According to DFT-PBEsol, LuRhH6 (R-3m) has an effective mass of electrons of 0.49 m0.